DFT results

Q: What does PBEsol give for Mg$_{2}$Pt$_{5}$AsP in P4mm, No. 99 (remark: doubtful: the cell and its end members may not have kept one structure)?
A: The mixing energy relative to Mg$_{2}$Pt$_{5}$P$_{2}$ and Mg$_{2}$Pt$_{5}$As$_{2}$ in the P4/mmm structure is 3.154 meV/atom.